Calculated properties

Formula	Symmetry	System	Functional	Remark	Result	experimental value
cobalt	P63/mmc, no. 194	(30-31) facet, unreconstructed, terrace ending in a close pair of planes, vicinal to (10-10), lowest-energy edge termination in PBEsol, whose least coordinated atom is Co with 8 neighbours	LDA on rescaled PBEsol geometries	not checked against measurements	work function 5.16 eV	Co (phase not stated): work function = 5 eV (clean surface in vacuum)
tungsten disilicide	-	(3 2 0) facet, C11b structure, unreconstructed, vicinal to (110)	RPBE on rescaled PBEsol geometries	not checked against measurements	work function 4.35 eV	-
CuAu	P4/mmm	(100) surface, L10 structure, 16.1 Å slab, relaxed in the 1×1 cell, cut between atomic planes 2.01 Å apart, with Cu and Au outermost on both sides	DFT (r2SCAN)	-	work function 4.88 eV	-
Al3Mn surface alloy on Al(111), confined to the top layer	-	-	r2SCAN+rVV10	the added element's arrangement is assumed	work function 4.12 eV	-
Ir	Fm-3m	cleavage through a sheet of interstitial He in the (111) plane, 3.91 He per nm² or 1 per 4 primitive cells of the plane, neutral cell, cut between atomic planes 2.22 Å apart, with He on the relaxed surface after cleaving	DFT (r2SCAN)	-	work function (of the face with He) 5.49 eV	-
copper	Fm-3m, no. 225	decohesion at a (100) layer of sulfur atoms substituting for copper, 3.92 S per nm² or 1 per 4 primitive cells of the plane, neutral cell, cut between atomic planes 1.79 Å apart, with S on the relaxed surface after cleaving	DFT (r2SCAN)	-	work function (of the face with S) 4.44 eV	-
rhodium	Fm-3m, no. 225	decohesion at a (111) layer of sulfur atoms substituting for rhodium, 4.0 S per nm² or 1 per 4 primitive cells of the plane, neutral cell, cut between atomic planes 2.19 Å apart, with S on the relaxed surface after cleaving	DFT (r2SCAN)	r2SCAN probably overstates the clean faces' magnetism	work function (of the face with S) 4.79 eV	-
platinum silicide	Pnma, no. 62	(0 0 1) facet, MnP-type structure, axes b < a < c, 17.9 Å slab, cut between atomic planes 0.98 Å apart, with Si outermost on both sides, reconstructed in a cell of 5.61 × 7.22 Å	DFT (r2SCAN)	in r2SCAN the structure is unstable, or nearly so, even before it's strained	work function 5.00 eV	PtSi (Pnma): work function = 5.4 eV (approximate mid-value of reported values)
two-monolayer pseudomorphic Ag film on Pt(111)	-	-	RPBE	the added element's arrangement is assumed	work function 4.41 eV	-
titanium nitride	Fm-3m, no. 225	(3 3 2) facet, unreconstructed, vicinal to Ti-ended (111), second lowest-energy edge termination in PBEsol at midway chemical potentials, whose least coordinated atom is Ti with 2 neighbours, with 0.33 fewer N atoms per period than the crystal and its terraces would have	LDA on rescaled PBEsol geometries	not checked against measurements	work function 4.38 eV	TiN (Fm-3m): work function = 3.74 eV
MoSi2	I4/mmm	cleavage through a sheet of Ru on Mo sites in the (001) plane, C11b structure, 2.44 Ru per nm² or 1 per 4 primitive cells of the plane, neutral cell, cut between atomic planes 1.33 Å apart, with Si outermost on both sides, with Ru on the relaxed surface after cleaving	DFT (r2SCAN)	-	work function (of the face with Ru) 4.70 eV	-
cobalt disilicide	Fm-3m, no. 225	decohesion at a (111) layer of tantalum atoms substituting for cobalt, fluorite-type structure, 2.05 Ta per nm² or 1 per 4 primitive cells of the plane, neutral cell, cut between atomic planes 1.53 Å apart, with Si outermost on both sides, with Ta on the relaxed surface after cleaving	DFT (r2SCAN)	-	work function (of the face with Ta) 4.84 eV	-